We ran r²SCAN on tetragonal AlPd₅Mn (P4/mmm) and found that its principal component of the electric field gradient at the manganese site is -0.28 ×10²¹ V/m², its manganese electric field gradient (EFG) asymmetry parameter is 0.00, its abs(C_Q) for Mn is 2.20 MHz, its max. NQR freq. (Mn) is 0.659 MHz, its principal component of the electric field gradient at the aluminum site is -0.45 ×10²¹ V/m² and its aluminum electric field gradient (EFG) asymmetry parameter is 0.00.

We ran r2SCAN+rVV10 on tetragonal BiEuFr (P4/nmm) and found that its first-neighbor distance r(Eu–Bi) is 3.33 Å and its first-neighbor distance r(Fr–Bi) is 3.97 Å.

We ran r2SCAN shifted to the HSE06 gap on Rb2TlRhF6 (Fm-3m) and found that its direct optical absorption onset E_onset at 10 μm⁻¹ is 5.28 eV, its direct optical absorption coefficient α at λ = 589 nm is 0.00 per μm and its ideal PCE at 0.5 μm absorber thickness (direct transitions only) is 0.0 %.

We ran r²SCAN on Mg2AgGa3 (Fmmm) and found that its ħω_p (intraband, unscreened) is 7.13 eV, its smallest principal Drude plasma energy ħω_p is 5.73 eV, its lowest plasmon excitation energy is 12.75 eV, its quasi-static Q_LSPR (−ε_1/ε_2) at 633 nm is 0.40, its α_s (opaque sample) is 24 % and its VLT (10 nm film) is 12 %.